DFT results

RPBE run on PdNiGeSi (space group Pmn21), (100) surface, 7.0 Å film finished: N(E) within ~0.2 eV of EF = 0.383 states/eV per atom